DFT results

Within optB88-vdW, the neutral C interstitial in tetragonal Mg₄IrCu (P4/mmm) (24-atom cell) is found to have a D(E) averaged from about 0.4 eV below to about 0.4 eV above EF of 0.298 states/eV per atom.

Substitutional Bi on the Sn site in hexagonal TaSnSe₂ (P6̄m2) (1 in 9) was studied in HSE06 hybrid DFT, where its D(E) averaged from about 0.4 eV below to about 0.4 eV above EF equals 0.302 states/eV per atom.

Substitutional Zn on the Co site in hexagonal LaCoNi (P6̄m2) (1 in 8) was studied in DFT (PBEsol), where its D(E) averaged from about 0.4 eV below to about 0.4 eV above EF equals 1.056 states/eV per atom, its spin polarisation near the Fermi level equals -6.88 %, its total magnetic moment per cell equals 1.475 μB and its maximum local spin moment equals 0.441 μB.

Within HISS, substitutional Nb on the Ta site (next to 2 Ag, 7 Al, 3 Cu and 4 Ta) in monoclinic Ta₂AgCuAl₂ (Pm) (1 in 12) (remark: doubtful: the average over energy may be far from the value at the Fermi level itself, and can even change the other way) is found to have a D(E) averaged from about 0.4 eV below to about 0.4 eV above EF of 0.372 states/eV per atom.

The neutral H interstitial in tetragonal CaTaPd₆ (P4/mmm) (32-atom cell) was studied in r²SCAN+SOC (remark: doubtful), where its D(E) averaged from about 0.4 eV below to about 0.4 eV above EF equals 0.194 states/eV per atom.

Within DFT (PBEsol), substitutional Mo on the Fe site (next to 2 Fe and 6 Si) in trigonal diiron silicide (P3̄m1) (1 in 24) is found to have a D(E) averaged from about 0.4 eV below to about 0.4 eV above EF of 0.733 states/eV per atom, a spin polarisation near the Fermi level of 13.07 %, a total magnetic moment per cell of 24.73 μB and a maximum local spin moment of 2.503 μB.

Within r2SCAN meta-GGA, a neutral Pt-on-Hf antisite defect in orthorhombic HfPtPd₂ (Cmcm) (32-atom cell) is found to have a D(E) averaged from about 0.4 eV below to about 0.4 eV above EF of 0.384 states/eV per atom.

Within LAK, a neutral Pt interstitial in Pt2B (Fddd) (24-atom cell) is found to have a D(E) averaged from about 0.4 eV below to about 0.4 eV above EF of 0.344 states/eV per atom.